Computed values

| compound | symmetry | system | functional | remark | calculated VBM–CBM gap [eV] |
|---|---|---|---|---|---|
| AuBGeO₄ | I4̄ | same cell size and shape as AgBGeO₄ | DFT-HSE06 | - | 2.07 |
| La₅Nb₂O₁₂ | C2/m | - | DFT-r2SCAN | doubtful: a missing or small moment may come from starting with too little spin, or none | 0.00 |
| MgPb₄S₃Se₂ | I4mm | - | DD-r2SCANH | - | 1.35 |
| GaN₈Sc₇ | P4/mmm | - | PBE0 | - | 1.71 |
| BiS₄Sb₃Te₂ | Cm | +2% axial strain in the [010] direction | HISS | - | 1.04 |
| In₄SSe₅ | Cm | -2.4% axial strain in the [010] direction | DFT (LDA) | - | 0.18 |
| BrOY | R3̄m | - | rVV10 | - | 3.48 |
| F₆PbW | Fm3̄m | same cell size and shape as CaWF₆ | MS-PBEl | - | 0.00 |